Simulation summary

compound	symmetry	functional	shear elastic modulus [GPa]	Young's modulus of elasticity [GPa]	Poisson coefficient	mass density [g/cm^3]	bulk modulus B [GPa]	universal elastic anisotropy index
Fe3PdPt2	Imma	r2SCAN meta-GGA	82.0	217	0.32	13.3	204	0.90
perovskite-type LuRh3B	-	r2SCAN meta-GGA	100	259	0.29	11.6	204	0.35
Sr3Mg4In4	Immm	r2SCAN meta-GGA	23.1	56.9	0.23	4.22	35.5	0.41
TmRuSi	Pnma	r2SCAN meta-GGA	60.4	160	0.32	9.57	148	0.52
Sc2Pt2Ga	Immm	r2SCAN meta-GGA	44.4	120	0.36	10.1	138	2.0
SrCuF4	Cmc21	r2SCAN meta-GGA	26.1	70.0	0.34	4.61	69.5	0.51
Mg4Ga5Al2	P2/m	r2SCAN meta-GGA	21.0	56.4	0.34	4.13	58.8	0.08
Ca3ZnIn2	Cmmm	r2SCAN meta-GGA	19.9	50.6	0.27	4.25	37.3	5.0